Computed values

formula, symmetry, system, method, remark, result
extra Mn atom in porous OSG (SiCOH) with CH3:Si = 2:3, -, "charge 0, mean over cells' lowest sites", DFT-r2SCAN, this method missed its lab check; the glass is a bond-switching model, shortest Mn–X distance (X = any atom) 1.68 Å
extra Mn atom in OSG (SiCOH) in which one quarter of the bridges are CH2, -, "charge +2, mean over cells' lowest sites", DFT-r2SCAN, this method missed its lab check; the glass is a bond-switching model, shortest Mn–X distance (X = any atom) 2.05 Å
Zr, P63/mmc, "Mn on Zr's site at the prismatic ⟨a⟩ edge dislocation, Burgers vector 1/3⟨11-20⟩, line along [0001], glide plane (1-100), one defect per 10.2 Å of line", DFT-PBEsol, -, nearest-neighbor distance of Mn at the dislocation core 2.48 Å; Löwdin charge on Mn at the dislocation core 0.25 e; lowest-energy site to core center distance 1.7 Å; Voronoi excess volume of its most favourable core site before segregation -4.2 %